Simulation summary

Calculations on hexagonal LaNiSb (P63/mmc) with r²SCAN+rVV10 yield a cell volume per atom of 24 Å³ per atom.